{"compound": "aluminum", "space_group": "Fm-3m, #225", "method": "r2SCAN+D4", "density of states N(E) averaged over approximately E_F ± 0.4 eV [states/eV per atom]": 0.379}